Simulation summary

Q: What does r2SCAN meta-GGA give for orthorhombic Ca₂Ni₃SnGe in No. 51?
A: The mean Bader charge (Ca) is 1.36 e, the mean Bader charge (Ni) is -0.46 e, the mean Bader charge (Sn) is -0.36 e and the mean Bader charge (Ge) is -0.99 e.

Task: estimate the r2SCAN meta-GGA result for orthorhombic VCrB₄ in No. 71.
Answer: field gradient Vzz (V) -0.28 ×10²¹ V/m², field gradient's asymmetry (V) 0.41, quadrupole coupling size (V) 0.355 MHz, highest NQR line (V) 0.075 MHz, field gradient Vzz (Cr) -2.31 ×10²¹ V/m² and field gradient's asymmetry (Cr) 0.38

Q: What does r2SCAN meta-GGA give for orthorhombic Y₂RhSi₃ in No. 69 (remark: metallic, and in good metals electrons carry most of the heat)?
A: The bulk over shear modulus is 1.59, the longitudinal sound speed is 6.30 km/s, the transverse sound speed is 3.68 km/s, the mean sound speed is 4.09 km/s, the Debye temperature is 454 K and the minimum lattice thermal conductivity is 1.1 W/(m K).

Q: What does r²SCAN+U give for rhombohedral Cu₃Ni(OH)₆Br₂ in No. 166?
A: The nearest neighbours (O–H) is 0.97 Å, the nearest neighbours (Cu–O) is 2.00 Å, the nearest neighbours (Ni–O) is 2.10 Å and the nearest neighbours (H–Br) is 2.18 Å.